Simulation summary

Q: What does r2SCAN give for cubic gold (Fm-3m, cubic) (fully relaxed (001)[100] shear deformation) (remark: this method missed its lab check; so low a stress is rough, and there may be a later peak)?
A: The ideal shear strength (first peak of the true stress) is 0.95 GPa and the ratio of the ideal strength to the shear modulus is 0.040.

Q: What does r2SCAN give for cubic germanium (Fd-3m, cubic) (fully relaxed (110)[1-10] shear deformation) (remark: this method missed its lab check)?
A: The ideal shear strength (first peak of the true stress) is 7.27 GPa and the ratio of the ideal strength to the shear modulus is 0.180.

Task: estimate the r2SCAN result for cubic aluminum (Fm-3m, cubic) (fully relaxed (110)[001] shear deformation) (remark: this method missed its lab check; in r2SCAN an instability sets in before the peak).
Answer: ideal shear strength (first peak of the true stress) 10.3 GPa and ratio of the ideal strength to the shear modulus 0.212

Task: estimate the r2SCAN result for an ordered alloy with Y on 1 of 8 Al sites in AlN (P63mc) (wurtzite structure, neutral Al7YN8 cell of symmetry P3m1, in shear on (10-10) along [-12-10], other stresses relaxed) (remark: not checked against measurements; earlier instabilities weren't tested).
Answer: ideal shear strength (first peak of the true stress) 13.8 GPa, engineering shear strain at the peak stress 24.5 % and change in the ideal shear strength from the pure host's -30.9 %

Q: What does r2SCAN give for an ordered alloy with Pb on 1 of 16 Si sites in Si (Fd-3m) (neutral Si15Pb cell of symmetry F-43m, in shear on (111) along [11-2], other stresses relaxed) (remark: not checked against measurements; earlier instabilities weren't tested)?
A: The ideal shear strength (first peak of the true stress) is 7.62 GPa, the engineering shear strain at the peak stress is 31.5 % and the change in the ideal shear strength from the pure host's is -19.4 %.

Task: estimate the PBEsol result for monoclinic gallium oxide (C2/m, monoclinic) (β-Ga2O3 structure, b < c < a, β = 104°, (100)[010] shear, other stress components relaxed) (remark: the same calculation in r2SCAN missed its lab check; the functionals may not fail in the same way; in r2SCAN an instability sets in before the peak; the crystal gives way abruptly).
Answer: ideal shear strength (first peak of the true stress) 14.1 GPa

Task: estimate the RPBE result for W (Im-3m) (in shear on (123) along [-1-11], other stresses relaxed) (remark: the same calculation in r2SCAN missed its lab check).
Answer: ideal shear strength (first peak of the true stress) 16.7 GPa

Task: estimate the PBEsol result for an ordered substitutional alloy with In occupying 1/2 of the Ga sites in gallium nitride (P6_3mc, hexagonal) (B4 (wurtzite) lattice, electrically neutral P3m1 cell of GaInN2, layered ordering with all-In (0001) planes, [-12-10] shear deformation on (10-10), all other stresses held at zero) (remark: not checked against measurements; earlier instabilities weren't tested).
Answer: ideal shear strength (first peak of the true stress) 11.8 GPa, engineering shear strain at the peak stress 24.5 % and change in the ideal shear strength from the pure host's -38.6 %

Task: estimate the RPBE result for cubic nickel (Fm-3m, cubic) (fully relaxed (110)[1-10] shear deformation) (remark: the same calculation in PBEsol missed its lab check).
Answer: ideal shear strength (first peak of the true stress) 6.29 GPa

Task: estimate the RPBE result for Mo (Im-3m) (under a constant hydrostatic pressure of 8 GPa, in shear on (112) along [-1-11], other stresses relaxed, stress and strain counted from the hydrostatic state) (remark: not checked against measurements).
Answer: ideal shear strength (first peak of the true stress) 16.1 GPa and engineering shear strain at the peak stress 17.5 %

Q: What does RPBE give for MoSi2 (I4/mmm) (C11b structure, in shear on (011) along [100], other stresses relaxed) (remark: the same calculation in r2SCAN missed its lab check; in r2SCAN an instability sets in before the peak)?
A: The ideal shear strength (first peak of the true stress) is 24.7 GPa.

Q: What does RPBE give for cubic iridium (Fm-3m, cubic) (fully relaxed (111)[1-10] shear deformation) (remark: the same calculation in r2SCAN missed its lab check; in r2SCAN an instability sets in before the peak)?
A: The ideal shear strength (first peak of the true stress) is 19.9 GPa.

Q: What does HSE06 on r2SCAN geometries give for hexagonal silicon nitride (P6_3/m, hexagonal) (β-Si3N4 type, pure shear stress on the (11-20) plane in the [0001] direction) (remark: the same calculation in r2SCAN missed its lab check)?
A: The ideal shear strength (estimated at r2SCAN's peak strain) is 23.2 GPa.

Q: What does PBEsol give for MgO (Fm-3m) (in shear on (001) along [110], other stresses relaxed) (remark: the same calculation in r2SCAN missed its lab check)?
A: The ideal shear strength (first peak of the true stress) is 23.2 GPa.

Task: estimate the r2SCAN result for cubic niobium (Im-3m, cubic) (fully relaxed (110)[1-11] shear deformation) (remark: this method missed its lab check; the structure may change to another form before the highest stress).
Answer: ideal shear strength (first peak of the true stress) 6.78 GPa and ratio of the ideal strength to the shear modulus 0.285

Q: What does PBEsol give for cubic indium phosphide (F-43m, cubic) (fully relaxed (001)[100] shear deformation) (remark: the same calculation in r2SCAN missed its lab check)?
A: The ideal shear strength (first peak of the true stress) is 9.42 GPa.

Q: What does PBEsol give for cubic platinum (Fm-3m, cubic) (fully relaxed (111)[11-2] shear deformation) (remark: the same calculation in r2SCAN missed its lab check; sensitive to the electronic smearing)?
A: The ideal shear strength (first peak of the true stress) is 1.78 GPa.

Q: What does PBEsol give for hexagonal zinc oxide (P6_3mc, hexagonal) (wurtzite, (10-10)[0001] shear, all other stress components relaxed) (remark: the same calculation in r2SCAN missed its lab check; in r2SCAN an instability sets in before the peak)?
A: The ideal shear strength (first peak of the true stress) is 11.1 GPa.

Task: estimate the PBEsol result for cubic niobium nitride (Fm-3m, cubic) (fully relaxed (001)[110] shear deformation) (remark: the same calculation in r2SCAN missed its lab check; in r2SCAN the structure is unstable, or nearly so, even before it's strained; another distortion may set in much earlier; earlier instabilities weren't tested).
Answer: ideal shear strength (first peak of the true stress) 30.0 GPa

Task: estimate the HSE06 on r2SCAN geometries result for an ordered alloy with B on 1 of 8 Ga sites in GaAs (F-43m) (neutral Ga7BAs8 cell of symmetry F-43m, in shear on (111) along [11-2], other stresses relaxed) (remark: not checked against measurements; a rough estimate, from a coarse k-mesh; earlier instabilities weren't tested).
Answer: ideal shear strength (estimated at r2SCAN's peak strain) 7.09 GPa

Task: estimate the PBEsol result for cubic cadmium telluride (F-43m, cubic) (fully relaxed (111)[11-2] shear deformation) (remark: the same calculation in r2SCAN missed its lab check; another distortion may set in much earlier).
Answer: ideal shear strength (first peak of the true stress) 1.83 GPa

Q: What does PBEsol give for cubic silicon carbide (F-43m, cubic) (fully relaxed (111)[11-2] shear deformation) (remark: the same calculation in r2SCAN missed its lab check; another distortion may set in much earlier)?
A: The ideal shear strength (first peak of the true stress) is 26.3 GPa.

Q: What does RPBE give for rhombohedral lithium niobate (R3c, rhombohedral) (LiNbO3-type, (11-20)[1-100] shear, other stress components relaxed) (remark: the same calculation in r2SCAN missed its lab check; the crystal gives way abruptly)?
A: The ideal shear strength (first peak of the true stress) is 4.57 GPa.

Task: estimate the PBEsol result for cubic tantalum (Im-3m, cubic) (fully relaxed (110)[1-10] shear deformation) (remark: the same calculation in r2SCAN missed its lab check; the functionals may not fail in the same way).
Answer: ideal shear strength (first peak of the true stress) 11.3 GPa